At the DFT (r2SCAN) level, PtSi3 in contact with Al2O3 (remark: a learned potential made the glass; this method failed a lab check: effective work function on HfO₂) shows an effective work function of 4.12 eV.

At the r2SCAN+rVV10 with HSE06 band edges level, I-42d AgAlTe2(110) on P63/mmc MoSe2(0001) shows a valence offset (film less substrate) of -0.152 eV and a conduction offset (film less substrate) of 0.409 eV.

At the r2SCAN with HSE06 band edges level, NbGe2 on GaSb(110) (remark: this method failed a lab check: a barrier's change between two contacts on one III–V crystal; this method failed a lab check: a barrier's change between two nitrides or other such compounds on Si or Ge) shows an electron barrier of 0.410 eV and a hole barrier of 0.128 eV.

According to r2SCAN+rVV10 with HSE06 band edges, cubic YB12 (110)/monoclinic HfSe3 (001) (remark: this method failed a lab check: a barrier's change between two metals on one substrate) has an electron barrier of 0.0598 eV and a hole barrier of 0.767 eV.

According to r2SCAN+rVV10, Fm-3m Cu(111) on Pnnm CaBr2(010) (remark: this method failed a lab check: work of separation) has a work of separation of 0.552 J/m².

According to r2SCAN+rVV10, the interface between Zn (0001) and ZnF2 (110) has a spacing of 2.44 Å.

At the r2SCAN+rVV10 with HSE06 band edges level, the interface between Nb (110) and SrO (110) shows an electron barrier of 0.634 eV.

At the r2SCAN+rVV10 level, the orthorhombic Ag3PSe4 (010)/hexagonal Li3As (10-10) interface shows a work of separation of 0.604 J/m², a shortest distance across of 2.54 Å and an interface dipole of 1.49 eV.

At the r2SCAN+rVV10 level, the tetragonal NbIr (100)/rhombohedral Bi2Te3 (0001) interface (remark: this method failed a lab check: work of separation) shows a work of separation of 1.87 J/m².

According to DD-RSH-CAM with spin-orbit coupling, BaSc2Te4 (Pnma) has a theoretical excess of the least direct gap over the band gap by DD-RSH-CAM of 0.00 eV.

According to DFT (r2SCAN), Sr2ZnMoO6 (I4/m) has a net moment of 0.0 μB per atom.

According to r2SCAN+rVV10 with HSE06 band edges, tetragonal YVO4 (100) grown on cubic Cs2TeCl6 (111) has a valence offset (film less substrate) of -0.919 eV and a conduction offset (film less substrate) of 0.347 eV.

At the r2SCAN+rVV10 level, the tetragonal FePt (101)/rhombohedral IrF3 (11-20) interface shows a shortest distance across of 1.88 Å and an interface dipole of -2.51 eV.

According to r2SCAN+rVV10, the cubic PbS (111)/orthorhombic GeS (100) interface has a work of separation of 0.312 J/m², a shortest distance across of 3.37 Å and an interface dipole of 0.0915 eV.

At the r2SCAN+rVV10 level, the cubic Au (100)/tetragonal Rb2HgO2 (001) interface (remark: this method failed a lab check: work of separation) shows a work of separation of 0.439 J/m².

According to r2SCAN+rVV10, F-43m TaRuSb(110) on I-42d CuInS2(110) has a work of separation of 2.04 J/m², a shortest distance across of 2.36 Å and an interface dipole of -0.700 eV.

According to r2SCAN+rVV10, the cubic PrMg (110)/cubic Dy2O3 (110) interface has a shortest distance across of 2.33 Å and an interface dipole of 1.95 eV.

At the r2SCAN+rVV10 with HSE06 band edges level, cubic Yb (110)/tetragonal HgCdTe2 (112) [zincblende (110)], fit 2 (remark: this method failed a lab check: a barrier's change between two metals on one substrate) shows an electron barrier of -0.626 eV and a hole barrier of 1.06 eV.

At the an optimally tuned hybrid with spin-orbit coupling level, Dion–Jacobson layered perovskite RbLaNb2O7 (P4/mmm) shows a theoretical band gap of 3.6 eV.

At the HSE06 with r2SCAN's spin-orbit shift level, an antimonene/In2Se3-up van der Waals heterostructure (remark: unreliable, as it has next to no gap) shows a theoretical lower sheet's gap of 1.50 eV and a theoretical upper sheet's gap of 1.47 eV.

At the r2SCAN+rVV10 with HSE06 band edges level, hexagonal Nb2AlC (0001)/trigonal SrSb2O6 (11-20) (remark: this method failed a lab check: a barrier's change between two metals on one substrate) shows an electron barrier of 0.857 eV and a hole barrier of 4.00 eV.

According to r2SCAN+rVV10 with HSE06 band edges, R-3m CdCN2(11-20) on Fm-3m MgO(100) has a valence offset (film less substrate) of 1.11 eV and a conduction offset (film less substrate) of -1.99 eV.

At the DFT (r2SCAN) level, a Ti5Si3/ZnTe (110) Schottky contact shows an interface energy of 0.944 J/m².

According to r2SCAN+rVV10, the cubic Ac (111)/rhombohedral RbLuSe2 (11-20) interface, fit 2 has a shortest distance across of 3.18 Å and an interface dipole of 0.629 eV.

At the HSE06 + spin-orbit coupling level, Hg0.5Mg0.5Se/Hg0.25Cd0.75Se on ZnTe(001) shows an electron barrier from the first layer into the second of -0.266 eV, a hole barrier from the first layer into the second of -0.196 eV, a theoretical first layer's gap of 1.37 eV and a theoretical second layer's gap of 0.912 eV.

According to r2SCAN+rVV10, Pm-3m LaMg(100) on C2/c Ba2ZnO3(001) (remark: this method failed a lab check: work of separation) has a work of separation of 1.08 J/m².

At the r2SCAN+rVV10 level, the TaN (10-10) [P-62m]/cubic ZnCr2O4 (111) interface shows a shortest distance across of 1.89 Å.

At the r2SCAN+rVV10 level, the cubic SrO (100)/tetragonal Cu2ZnSnS4 (100) interface shows a work of separation of 0.537 J/m², a shortest distance across of 1.72 Å and an interface dipole of -2.24 eV.

At the r2SCAN+rVV10 with HSE06 band edges level, trigonal Te (10-10) grown on orthorhombic PbCl2 (100), fit 2 shows a valence offset (film less substrate) of 2.74 eV and a conduction offset (film less substrate) of -1.11 eV.

According to r2SCAN+rVV10, Im-3m Cr(100) on P63/mmc InSe(0001) (remark: this method failed a lab check: work of separation) has a work of separation of 1.23 J/m².

According to r2SCAN+rVV10, the tetragonal MgF2 (100)/cubic GaAs (100) interface has a work of separation of 0.206 J/m², a shortest distance across of 2.33 Å and an interface dipole of -0.00658 eV.

According to HSE06 + spin-orbit coupling, the InAs–InPSb (Sb content 37.5%) heterointerface, (110) orientation, at the in-plane lattice constant of InAs has an electron barrier from the first layer into the second of 0.444 eV, a hole barrier from the first layer into the second of -0.198 eV, a theoretical first layer's gap of 0.300 eV and a theoretical second layer's gap of 0.546 eV.